DFT results

Q: What does r²SCAN give for ZnGaSbTe (R3m)?
A: The r2SCAN-calculated ε_inf is 11.11.

Task: estimate the r²SCAN result for 10H-ZnS (P63mc).
Answer: r2SCAN-calculated ε_inf 5.42
When ZnS (phase not stated) is measured, the electronic permittivity is 5.13.

Task: estimate the r²SCAN result for the zinc indium gallium oxide Zn2InGaO5 (P6_3/mmc).
Answer: r2SCAN-calculated ε_inf 4.07

Q: What does r²SCAN give for NaInSi2O6 clinopyroxene?
A: The r2SCAN-calculated ε_inf is 2.87.

Task: estimate the r²SCAN result for cubic boron arsenide (F-43m).
Answer: r2SCAN-calculated ε_inf 9.30

Task: estimate the r²SCAN result for Sc6TeO12 (R-3).
Answer: r2SCAN-calculated ε_inf 4.34

Q: What does r²SCAN give for potassium metaantimonate (KSbO3) (R-3)?
A: The r2SCAN-calculated ε_inf is 3.09.

Q: What does r²SCAN give for sulvanite-type copper tantalum selenide?
A: The r2SCAN-calculated ε_inf is 6.57.

Task: estimate the r²SCAN result for the lithium strontium phosphide LiSrP (P6_3/mmc).
Answer: r2SCAN-calculated ε_inf 6.96

Q: What does r²SCAN give for Ba2HoNbO6 (Fm-3m)?
A: The r2SCAN-calculated ε_inf is 4.45.

Task: estimate the r²SCAN result for ordered Ga0.875Al0.125As (F-43m).
Answer: r2SCAN-calculated ε_inf 10.97

Task: estimate the r²SCAN result for ordered ZnTe0.8S0.2 (Imm2).
Answer: r2SCAN-calculated ε_inf 7.48